Compound & Symmetry & System & Theory & Remark & Result \\
\hline
low-density amorphous InGaZnO4 (4.75 g/cm³) & - & O atom (bonded to 3 In; 3.28 Å from the defect) at an O vacancy holding one H (charge -1; as H on metal; the missing O was bonded to 2 In and 1 Ga; nearest metals Ga at 1.7 Å, In at 2.6 Å, Ga at 3.2 Å, Zn at 3.3 Å and In at 3.5 Å) & LAK on r2SCAN geometries & such values missed their lab check; a learned potential made the glass; it may ionize in a larger cell; metals trap two of the electrons, and in HSE06 such forms are almost never as stable as charge +1 & ¹⁷O quadrupole coupling C_Q (eQV_zz/h) 3.58 MHz \\
dissociative attachment process e + BHF → F + BH⁻ in the gas phase & - & - & r2SCAN-D4//ωB97X-D3(BJ) & not checked against measurements & 0 K thermochemical threshold energy 6.28 eV \\
non-crystalline AlOF & - & reaction Al(NH3)* + 3 F* → Al vacancy + AlF3(NH3)(g) at a top Al atom (originally bonded to 4 F and 2 O), surface: rebuilt, cell area: 1.39 nm² & HSE06-D3(BJ)//r2SCAN+rVV10 & not checked against measurements; a state may be metastable; one site of one small amorphous model & desorption energy of the etching product 4.73 eV \\
amorphous Al2O3 with 7.2 OH per nm² & - & C atom (bonded to 3 H and C; one of 3 alike) of intact adsorbed AlEt3, coverage 0.90 per nm² & r2SCAN on r2SCAN+rVV10 geometries & one small patch, and a learned potential made the glass; the surface is metastable, as it has a lower form & ground-state Bader charge of C 0.03 e; Bader charge of C with the core hole (hole charge included) -1.09 e; adsorbate Bader electron gain in the core-hole state (overstates charge transfer) 0.07 \\
*Si3H8 + *Cl → *SiH3SiH2SiH2 + *HCl on the mixed Co/Si-terminated CoSi(100) surface & - & - & harmonic transition-state theory on RPBE//rev-vdW-DF2 & an adsorbate has partly split & log10 of the site-normalized forward rate constant in s⁻¹ at unit coverages, 200 °C 1.1; log10 of the site-normalized forward rate constant in s⁻¹ at unit coverages, 300 °C 3.2; log10 of the site-normalized forward rate constant in s⁻¹ at unit coverages, 400 °C 4.7; log10 of the backward rate constant in site⁻¹ s⁻¹ at 300 °C and unit coverages 8.3 \\
near-interface Ge vacancy in a pseudomorphic Si0.5Ge0.5/Si(001) heterostructure & - & in the Si0.5Ge0.5, 0.7 Å away from interface 1, site bonded to 1 germanium and 3 silicon atoms & HSE06 & one site in one model; shallow levels aren't counted; a nearby site is lower; a lower state of another sort isn't counted; includes a wider rearrangement of the stack & stable charge state at the VBM of Si0.5Ge0.5 0.00 e; q(EF = E_CBM), Si0.5Ge0.5 -2 e \\
heavily gallium-doped germanium (Fd-3m, 3.12% of sites substituted, 1.4×10²¹ cm⁻³) & - & neutral dopants arranged periodically, fixed undoped r2SCAN cell, without spin-orbit interaction, Ec evaluated at L & r²SCAN & not checked against measurements & ΔE_VBM (doped minus undoped, host cores aligned) 0.149 eV; unfolded weight at the valence band edge Ev 97 %; Ga-projected weight of the valence-band edge 4.1 %; dopant-induced CB edge shift (host-core reference) 0.120 eV; Bloch spectral weight of the CB edge 97 %; percentage contribution of gallium to the conduction band minimum (CBM) 2.2 % \\
adsorbate-free CoSi2(111) cut to expose an intact Si-Co-Si sandwich layer & - & Cl atom (bonded to Si and Co of the surface; one of 2 alike) of reacted Cl2 (split into 2 × Cl (on Co and Si)), surface concentration Γ = 0.91 nm⁻² & RPBE ΔSCF on r2SCAN+rVV10 geometries & its lab check passed, but had no case like this; other products may be lower & binding energy of the Cl 2p3/2 photoemission line (zero at the Fermi level, calibrated using one measured line) 198.76 eV \\
surface reaction CH3Br(ads) → CH3(ads) + Br(ads) on C49-TiSi2(021) with Si termination (lattice parameters a < c < b) & - & - & harmonic transition-state theory on r2SCAN+rVV10//rev-vdW-DF2 & the same calculation in rev-vdW-DF2 missed its lab check on barriers & log10(kf/s⁻¹) at 200 °C 6.7; log10(kf/s⁻¹) at 300 °C 7.9; log10(kf/s⁻¹) at 400 °C 8.7; log10 of the backward rate constant in site⁻¹ s⁻¹ at 300 °C and unit coverages -13.4; base-10 logarithm of the reactive sticking coefficient at 300 °C -4.4 \\
atomic N adsorbed on α-cristobalite SiO2(101) with 4.9 single silanols per nm² & - & at an adsorbate coverage of 0.61 per square nanometre & r2SCAN+rVV10 & at best metastable, as a reacted form is lower in r2SCAN+rVV10; a bond of the surface opens & Bader charge on the adsorbate (net, positive for electron loss) -0.63 e; shift in the local vacuum level above the surface upon adsorption 0.10 eV; adsorbate magnetic moment, Hirshfeld spin analysis, magnitude 0.70 Bohr magnetons \\
antipolar Pbca phase of HfO2 with Ca substituted on 3.12% of the cation sites and 1.56% of the O sites vacant for charge compensation & - & coherent with the (111) plane of the polar phase at -3% biaxial strain, in its own most stable orientation, one SQS supercell (Hf31CaO63) & LDA & not checked against measurements & ΔE relative to the polar Pca2_1 film -26.8 meV per formula unit \\
Ge & Fd-3m & coherent twin boundary on (111), under 2% tensile biaxial strain in the plane & HSE06 on r2SCAN geometries & not checked against measurements; the cell has little or no gap & planar fault energy 40.8 mJ/m² \\
gas-phase reaction MoOF4 + Si(NH2)4 → MoO(NHSi(NH2)3)F3 + HF & - & second reactant: a molecular model of an amino group; surface modeled: silicon nitride & PBE0-D3(BJ)//ωB97X-D3(BJ) & not checked against measurements; part of the path wasn't followed, so the barrier may be higher & ΔH‡(298 K) relative to separated reactants on the singlet surface 13.6 kJ/mol \\
Cl occupying the oxygen site in amorphous 2:2:1 In-Ga-Zn oxide & - & on O site, pre-defect bond distances 1.91 Å to Zn and 2.14/2.18/2.25 Å to In, EC − EF = 0, w.r.t. ½Cl2 and ½O2 & HISS & a learned potential made the glass; not checked against measurements; one site in one model & defect formation energy, q = +1 2.55 eV; defect formation energy, q = -1 3.50 eV \\
non-crystalline HfSiO4 & - & one N2 molecule, at the bottleneck in one periodic cell, closest contact 2.42 Å between N of the gas and O of the glass, opening centred 1.55 Å from the nearest atom of the undisturbed structure & rev-vdW-DF2 on r2SCAN+rVV10 geometries & not checked against measurements; a learned potential made the glass; bonds of the glass change; what the saddle joins is unconfirmed; the top is approximate, as no saddle converged & Ea for permeation (highest transition state on the easiest route through the glass vs. the free gas) 1.97 eV; diffusion activation energy ED (maximum along the most favourable pathway through the glass, measured from the most stable site) 1.89 eV \\
hexagonal ZrP & - & relaxed using the r2SCAN functional & r2SCAN + Boltzmann transport with a constant mean free path & not checked against measurements & three-axis-averaged transverse orbital Δρ/ρ(0) at Bℓ = 100 T nm (ℓ the mean free path) 3.7 %; three-axis-averaged transverse orbital Δρ/ρ(0) at Bℓ = 1000 T nm (ℓ the mean free path) 93 %; three-axis-averaged longitudinal orbital magnetoresistance at Bλ = 100 T·nm 2.0 %; three-axis-averaged longitudinal orbital magnetoresistance at Bλ = 1000 T·nm 33 % \\